According to transition-state theory on rev-vdW-DF2//r2SCAN+rVV10 (no better than guessing on published processes), the initial uptake of dicarbonyl(methylcyclopentadienyl)(nitrosyl)molybdenum after the inhibitor acetic acid (100 Pa; a full layer wherever it stays) on bare TiN(100) versus amorphous Al2O3 with 7.2 OH per nm² (precursor at 10 Pa) (remark: this method missed its lab check on sticking probabilities; first steps on ideal surfaces, not a film's selectivity; one patch of a glass that a learned potential made; the slab has a lower form; this approach missed its lab check on selectivity; uptake on Al2O3 is rough; uptake on TiN(100) is rough) has a log10 of the uptake rate ratio, TiN(100) versus Al2O3, 150 °C of -11.9, a log10 of the uptake rate ratio, TiN(100) versus Al2O3, 250 °C of -9.8 and a log10 of the uptake rate ratio, TiN(100) versus Al2O3, 350 °C of -8.5.